We ran DFT (LDA) on C1 Ge1 Si6 in R3m, no. 160 and found that its density of states N(E) averaged over approximately EF ± 0.2 eV is 0.051 states/eV per atom. We ran DFT (r2SCAN) on Co8 Pt3(1 0 0) in C2/m, no. 12 (film thickness 7.8 Å) and found that its density of states N(E) averaged over approximately EF ± 0.2 eV is 0.754 states/eV per atom, its spin polarization near the Fermi level is -66.63 % and its largest local magnetic moment (spin contribution) is 2.190 μ_B.